Calculations on a (001)-oriented Na4SnS4 surface (P-421c) (3.5-Å-thick slab) with r2SCAN meta-GGA yield a conduction band minimum below the vacuum level of 3.2 eV.
Calculations on a (11-20)-oriented Sn2CGe surface (R3m) (5.9-Å-thick slab) with DFT (PBEsol) yield a conduction band minimum below the vacuum level of 4.2 eV.
Calculations on a (11-20)-oriented CuPt-ordered In0.5Ga0.5Sb surface (8.9-Å-thick slab) with HSE06+D3(BJ) yield a conduction band minimum below the vacuum level of 3.7 eV.
With DFT-LDA, we obtain for a (010)-oriented ordered Al0.25Ga0.75N surface (Cm) (7.9-Å-thick slab) a conduction band minimum below the vacuum level of 4.0 eV.
With PBEsol+D3(BJ), we obtain for the (110) surface of Na4H3F (P4/mmm) (11.8 Å film) a conduction band minimum below the vacuum level of 0.8 eV.
With r2SCAN meta-GGA, we obtain for a (11-20)-oriented ordered Hf0.5Zr0.5Se2 surface (R-3m) (4.9-Å-thick slab) a conduction band minimum below the vacuum level of 4.7 eV.
Calculations on a (010)-oriented SnGe2SeTe2 surface (Cm) (4.2-Å-thick slab) with r2SCAN meta-GGA yield a conduction band minimum below the vacuum level of 3.9 eV.
Calculations on a sheet of hexagonal GaTe (P63/mmc) (3 layers) with PBE+D3(BJ) yield a conduction band minimum below the vacuum level of 4.2 eV.
Calculations on a two-dimensional (2D) nanosheet of MoSeTe (P3m1) (2 layers thick) with SCAN (remark: doubtful) yield a conduction band minimum below the vacuum level of 4.9 eV.
With DFT-LDA, we obtain for a (001)-oriented Pb3Se2Te surface (Immm) (19.8-Å-thick slab) a conduction band minimum below the vacuum level of 4.5 eV.
Calculations on a (110)-oriented ordered PbSe0.6Te0.4 surface (C2/m) (8.3-Å-thick slab) with DFT (PBEsol) yield a conduction band minimum below the vacuum level of 3.8 eV.
With HSE06@PBE, we obtain for a (010)-oriented GeSi2N4 surface (P21/m) (5.9-Å-thick slab) a conduction band minimum below the vacuum level of 4.1 eV.
With SCAN, we obtain for a two-dimensional (2D) nanosheet of ordered SnS1.5Se0.5 (Pm) (1L nanosheet) (remark: doubtful) a conduction band minimum below the vacuum level of 5.4 eV.
When SrTiO3 (Pm-3m) is measured, the electron affinity is 3.9 eV. Calculations on a (100)-oriented tetragonal SrTiO3 surface (I4/mcm) (8.2-Å-thick slab) with DFT (PBEsol) yield a conduction band minimum below the vacuum level of 3.7 eV.
Calculations on a (100)-oriented Sc2AlN3 surface (Cmc21) (5.3-Å-thick slab) with DFT (PBE) yield a conduction band minimum below the vacuum level of 1.4 eV.
Calculations on a Ta substitutional on Mo in a sheet of MoSSe (substituted fraction x = 1/12) with HSEsol (remark: doubtful) yield a conduction band minimum below the vacuum level of 5.4 eV.
Calculations on a film, in (11-20) orientation, of ordered Cd0.5Hg0.5Te (roughly 7 Å in thickness, a {110} face of the cubic parent, outermost tellurium substituted with sulfur) with HSE06@PBE yield a conduction band minimum below the vacuum level of 4.9 eV.
Calculations on a sheet of Ga3Se2S (Cm) (2 layers) with DFT-LDA yield a conduction band minimum below the vacuum level of 4.1 eV.
With PBE+D3, we obtain for a (100)-oriented ordered Mg0.6Zn0.4O surface (C2/m) (17.5-Å-thick slab) a conduction band minimum below the vacuum level of 4.0 eV.
Calculations on a (11-20)-oriented InBP2 surface (R3m) (5.4-Å-thick slab) with DFT-LDA yield a conduction band minimum below the vacuum level of 4.3 eV.
With HSE06@PBE, we obtain for the (11-20) surface of Li2SbNbO6 (R-3) (10.4 Å film) a conduction band minimum below the vacuum level of 4.5 eV.
With HSE06@PBE, we obtain for a film, in (010) orientation, of Ga2Se3 (with a thickness of about 12 Å) a conduction band minimum below the vacuum level of 3.8 eV.
When InSb (cubic, F-43m) is measured, the electron affinity is 4.59 eV. Calculations on a (11-20)-oriented wurtzite InSb surface (P63mc) (7.0-Å-thick slab) with DFT (PBE) yield a conduction band minimum below the vacuum level of 4.2 eV.
With r2SCAN meta-GGA, we obtain for a (11-20)-oriented InAlAsP surface (P3m1) (8.2-Å-thick slab) a conduction band minimum below the vacuum level of 3.7 eV.